crystal	case	functional	remark	total cross section for ionization by electron impact at 12 eV [Å²]	total cross section for ionization by electron impact at 15 eV [Å²]	total cross section for ionization by electron impact at 20 eV [Å²]	total cross section for ionization by electron impact at 30 eV [Å²]	total cross section for ionization by electron impact at 50 eV [Å²]	total cross section for ionization by electron impact at 70 eV [Å²]
gaseous ZrCl4(CO)	name: carbonyltetrachlorozirconium	binary-encounter-Bethe (BEB) theory on Hartree-Fock orbitals with an ωB97M-V threshold	not checked against measurements; Hartree-Fock's electronic state may differ from DFT's	0.0854	1.54	5.81	11.7	16.6	17.7
gaseous RuO2F2	name: difluorodioxoruthenium	binary-encounter-Bethe (BEB) theory on Hartree-Fock orbitals with an ωB97M-V threshold	not checked against measurements; its ionization threshold is unsure; Hartree-Fock's electronic state may differ from DFT's	0.0255	0.182	0.965	3.38	6.06	7.20
gaseous SiH3(OMe)	name: methoxysilane	binary-encounter-Bethe (BEB) theory on Hartree-Fock orbitals with an ωB97M-V threshold	not checked against measurements	0.134	0.794	2.47	5.28	7.62	8.17
gaseous InMe(OH)2	name: dihydroxo(methyl)indium	binary-encounter-Bethe (BEB) theory on Hartree-Fock orbitals with an ωB97M-V threshold	not checked against measurements	0.151	0.916	2.93	5.97	9.02	10.0
gaseous CuCl(CO)	name: carbonylchlorocopper	binary-encounter-Bethe (BEB) theory on Hartree-Fock orbitals with an ωB97M-V threshold	not checked against measurements; Hartree-Fock's electronic state may differ from DFT's	0.517	1.46	2.96	5.40	7.73	8.48
gaseous RuO2(OH)	name: hydroxodioxoruthenium	binary-encounter-Bethe (BEB) theory on Hartree-Fock orbitals with an ωB97M-V threshold	not checked against measurements; its ionization threshold is unsure; Hartree-Fock's electronic state may differ from DFT's	0.0623	0.508	1.91	4.50	7.04	7.98
gaseous ReF5	name: rhenium pentafluoride	binary-encounter-Bethe (BEB) theory on Hartree-Fock orbitals with an ωB97M-V threshold	not checked against measurements; Hartree-Fock's electronic state may differ from DFT's	0.0647	0.242	0.734	3.15	6.06	7.42
gaseous HfCl3(NCO)	name: trichloro(isocyanato)hafnium	binary-encounter-Bethe (BEB) theory on Hartree-Fock orbitals with an ωB97M-V threshold	not checked against measurements; Hartree-Fock's electronic state may differ from DFT's	0.0796	1.23	4.89	10.2	14.7	15.9
gaseous CF3CHO	name: trifluoroacetaldehyde	binary-encounter-Bethe (BEB) theory on Hartree-Fock orbitals with an ωB97M-V threshold	not checked against measurements	0.0284	0.217	0.763	2.79	5.35	6.50
gaseous Zn(OH)(hfac)	name: (hexafluoroacetylacetonato)(hydroxo)zinc	binary-encounter-Bethe (BEB) theory on Hartree-Fock orbitals with an ωB97M-V threshold	not checked against measurements	0.178	0.788	2.55	7.71	14.1	17.0
gaseous BH2(SMe)	name: (methanethiolato)borane	binary-encounter-Bethe (BEB) theory on Hartree-Fock orbitals with an ωB97M-V threshold	not checked against measurements	0.358	1.34	3.42	6.39	8.63	8.95
gaseous Sn(NCO)4	name: tetrakis(isocyanato)tin	binary-encounter-Bethe (BEB) theory on Hartree-Fock orbitals with an ωB97M-V threshold	not checked against measurements	0.0584	0.987	3.44	9.14	15.0	17.1